Simulation summary

Within r²SCAN, the (0001) surface of BaAu3Bi3 (space group P63/m) (7.2 Å film) is found to have an electron affinity χ of 3.64 eV.

Neutral V$_{\mathrm{Mn}}$ (site 2 of 3) in Mn$_{3}$WO$_{6}$ (space group R3, No. 146) (40-atom simulation cell) was studied in r²SCAN, where its total magnetic moment per cell equals 17 Bohr magnetons and its maximum site-projected spin moment equals 4.307 Bohr magnetons.

Mg$_{\mathrm{Na}}$ in NaTlO$_{2}$ (space group I4$_{1}$/amd, No. 141) (1-in-8 replacement) was studied in PBEsol, where its substitutional energy equals -1.78 eV.

Within PBEsol+U, the (010) surface of cobaltite (CoAsS) (slab thickness = 5.5 Å) is found to have an IP of 5.10 eV.

Within HSE06, Ag$_{\mathrm{Cu}}$ in CsCuBr$_{3}$ (space group C222$_{1}$, No. 20) (1-in-8 replacement) is found to have a substitutional energy of 0.19 eV.

Within r²SCAN, Ba2HgAsBi (space group Cmc21) is found to have a bulk modulus of 34 GPa.

Within PBEsol, the Ti$_{2}$N$_{2}$O(010) surface (space group Cmc2$_{1}$, No. 36) (slab thickness = 9.0 Å) is found to have an electron affinity χ of 2.65 eV.

Se substituting for Te in MgPd5Te (space group P4/mmm) (1 in 4) was studied in r²SCAN, where its substitutional energy equals 0.30 eV.

Within PBEsol, vanadium substituting for copper in GeCu$_{2}$O$_{4}$ (space group Fddd, No. 70) (1-in-8 replacement) (remark: doubtful: the moment doesn't fit the electron count, so bands are partly filled on this k-mesh) is found to have a total magnetic moment per cell of 0.955 Bohr magnetons and a maximum site-projected spin moment of 1.061 Bohr magnetons.

Within PBEsol+D3(BJ), Pb substituting for Ge (6-fold site) in Al6Ge5 (space group R-3c) (1 in 20) (remark: doubtful: it includes the strain energy of another functional's geometry) is found to have a substitutional energy of 1.09 eV.

Within r²SCAN+D3(BJ)-ATM, the (110) surface of ZrAg2In (space group P4mm) (9.0 Å film) is found to have an electronic DOS in a window of about ±0.2 eV centered on the Fermi energy of 0.767 states/eV per atom.

Within MACE-MPA-0 (machine-learned potential), the (110) surface of IrRhAl2 (space group Fm-3m) (4.2 Å film) is found to have a surface energy of 2.03 J/m2.

Within PBEsol, CrMoCN (space group P$\bar{3}$m1, No. 164) is found to have a bulk modulus of 372 GPa.

Within PET-MAD-S 1.6 (machine-learned potential), Ti$_{4}$Al$_{3}$ (space group P6$_{3}$/m, No. 176) is found to have a bulk modulus of 98 GPa.

Within rVV10, Ga$_{\mathrm{Hg}}$ in CdHg$_{2}$S$_{3}$ (space group C2, No. 5) (1-in-8 replacement) is found to have a substitutional energy of -0.05 eV.

Within PET-OMAD-S (machine-learned potential), Cu$_{\mathrm{Au}}$ (5-fold site) in YAu$_{2}$Al$_{4}$Si (space group P4/nmm, No. 129) (1-in-8 replacement) is found to have a substitutional energy of 0.79 eV.

RaSr$_{2}$F$_{6}$ (space group I4/mmm, No. 139) was studied in PBEsol, where its calculated bandgap equals 6.05 eV.

Within PBEsol, the Cs$_{2}$SCl$_{4}$Br$_{2}$(100) surface (space group I4/mmm, No. 139) (slab thickness = 11.1 Å) is found to have a calculated direct gap E$_{g}$,dir of 2.173 eV.

Li substituting for Pd in FeCoPd2P2 (space group P-4m2) (1 in 8) was studied in AM05 (remark: doubtful: it includes the strain energy of another functional's geometry), where its substitutional energy equals -0.25 eV.

Within EAM (force field), the ZrAgAl(110) surface (space group Cmcm, No. 63) (slab thickness = 9.1 Å) is found to have a surface energy of 1.42 J/m2.

Zr$_{\mathrm{Ca}}$ (next to 6 Au and 2 Pd) in Ca$_{6}$PdAu$_{5}$ (space group C2/m, No. 12) (1-in-18 replacement) was studied in PBEsol, where its electronic DOS in a window of about ±0.4 eV centered on the Fermi energy equals 0.564 states/eV per atom.

The (100) surface of AgCuAl2Te4 (space group I-42m) (9.1 Å film) was studied in MACE-MPA-0 (machine-learned potential), where its surface energy equals 0.61 J/m2.

K$_{2}$NiCl$_{4}$ (space group I4/mmm, No. 139) was studied in PBEsol+DMFT, where its highest long-lived on-site d-electron moment in the paramagnetic (PM) phase equals 1.880 Bohr magnetons and its largest instantaneous d-electron local moment equals 1.912 Bohr magnetons.

Within BEEF-vdW, Pb substituting for Sn (7-fold site) in Pt3Sn4 (space group R-3m) (6.25% Pb) is found to have an electronic DOS in a window of about ±0.4 eV centered on the Fermi energy of 0.372 states/eV per atom.

the TiNi$_{5}$Cu$_{2}$(100) surface (space group I4/mmm, No. 139) (slab thickness = 3.6 Å) was studied in HSE06, where its work function Φ equals 4.63 eV.

Within HSE06, the CdC$_{4}$N$_{2}$H$_{4}$Cl$_{2}$(100) surface (space group C2/m, No. 12) (slab thickness = 11.5 Å) is found to have a calculated bandgap of 3.86 eV.

the Pb$_{7}$S$_{5}$Se$_{2}$(010) surface (space group P$\bar{1}$, No. 2) (slab thickness = 8.5 Å) was studied in SG4, where its IP equals 4.29 eV.

Pt substituting for Au (site 1 of 3) in Sr2Au4InSi3 (space group P-4m2) (25% Pt) was studied in WC, where its electronic DOS in a window of about ±0.4 eV centered on the Fermi energy equals 0.425 states/eV per atom.

Within LDA, the MgLa$_{2}$Al(110) surface (space group P4/mmm, No. 123) (slab thickness = 10.7 Å) (remark: doubtful: it includes the strain energy of another functional's geometry) is found to have a surface energy of 0.95 J/m2.

ZrS (space group P4/nmm) was studied in PBEsol, where its electronic DOS in a window of about ±0.4 eV centered on the Fermi energy equals 0.591 states/eV per atom.

Within SevenNet-l3i5 (machine-learned potential), MgYIr4 (space group F-43m) is found to have a Hill shear modulus of 48.10 GPa, a modulus of elasticity (Hill average) of 133.4 GPa, an elastic stiffness constant C$_{11}$ of 235.6 GPa, an elastic stiffness constant C$_{12}$ of 176.4 GPa, an elastic stiffness constant C$_{44}$ of 66.62 GPa and a Poisson's ratio ν$_{H}$ in the Hill approximation of 0.387.

the SrGeTeO$_{6}$(11$\bar{2}$0) surface (space group P312, No. 149) (slab thickness = 5.1 Å) was studied in PBEsol, where its electron affinity χ equals 4.16 eV.